Computed values

We ran r2SCAN+rVV10 on SnSb₅Te₄ (space group I4/mmm) and found that its current spin polarisation (positive for majority spin) is 0.00 %, its rms Fermi velocity is 10.54 10⁵ m/s, its min. plasma freq. over all directions is 6.25 eV, its resistivity–mean free path product is 11.3 10⁻¹⁶ Ω m², its resistivity–mean free path product along the most favorable axis is 11.0 10⁻¹⁶ Ω m² and its resistivity × electron MFP, worst axis is 12.2 10⁻¹⁶ Ω m². We ran phonons at Γ and the response to a field (r2SCAN+rVV10) on YTa3S6 (space group P6322) (temperature: 900, bands: hse06, carriers: holes, doping: 19) and found that its static dielectric constant εs (AMSET input) is 14.0 and its effective phonon energy for polar optical scattering is 29 meV.